DFT results

## (001) orthorhombic antiperovskite Sr3SiO surface, 10.6 Å thick layer
DFT-PBEsol results
ionization potential: 1.9 eV

## (0001) Rh7Pt2 surface in #162, 6.6 Å thick layer
DFT-PBEsol results
surface energy: 2.6 J/m²

## CoAuSn6 in #148
optPBE-vdW results
computed band gap: 0.0 eV

## Mg4AuCu in #97, neutral Au on the Mg site, 48-atom cell, μ_i = μ_i(pure element)
DFT (LDA) results
remark: doubtful: it includes the strain energy of another functional's geometry
defect formation energy: -0.1 eV